Calculated properties

Calculations on CdZn₂F₂Br₄ in I4/mmm with HSE06 yield a computed band-gap energy of 2.93 eV.

With PET-MAD-S 1.6 (machine-learned potential), we obtain for La₄Li₄Si₅Ge in Cm a polycrystalline shear wave velocity of 3.018 km s⁻¹ and a ΘD (elastic) of 359.3 K.